C14 Co3Nb2Si was studied in r2SCAN meta-GGA, where its density equals 8.58 g/cm³, its energy above competing phases equals 32 meV/atom, its cohesive energy equals 5.64 eV/atom and its states at Fermi level equals 0.97 per eV per atom. γ-GaSe (R3m, no. 160) was studied in r2SCAN+D4, where its density equals 5.01 g/cm³ and its energy above competing phases equals -92 meV/atom. Measurements on GaSe (hexagonal) find a density of 5.03 g/cm³ (300 K). orthorhombic Al6Ag6Na (Immm, no. 71) was studied in r2SCAN meta-GGA, where its density equals 6.08 g/cm³, its energy above competing phases equals 26 meV/atom, its cohesive energy equals 3.11 eV/atom and its states at Fermi level equals 0.29 per eV per atom. Within r2SCAN+rVV10, tetragonal Zn4RbP3 (P4/mmm, no. 123) is found to have a density of 4.52 g/cm³, an energy above competing phases of -13 meV/atom and a cohesive energy of 2.67 eV/atom. Within r2SCAN+rVV10, tetragonal ZnAg2SiTe4 (I-42m, no. 121) is found to have a density of 5.78 g/cm³, an energy above competing phases of 34 meV/atom and a cohesive energy of 3.02 eV/atom. Within r2SCAN+U, rhombohedral VSc3O6 (R-3, no. 148) is found to have a density of 4.07 g/cm³ and an energy above competing phases of 3 meV/atom. triclinic CsGeTaS5 (P-1, no. 2) was studied in r2SCAN meta-GGA, where its density equals 4.11 g/cm³, its energy above competing phases equals -14 meV/atom and its cohesive energy equals 4.44 eV/atom. In experiments on it, the density is 4.363 g/cm³ (triclinic, calculated from X-ray cell). monoclinic Cd(C5H3O2N2)(N3) (P2_1/c, no. 14) was studied in r2SCAN+D4, where its density equals 2.46 g/cm³ and its energy above competing phases equals 283 meV/atom.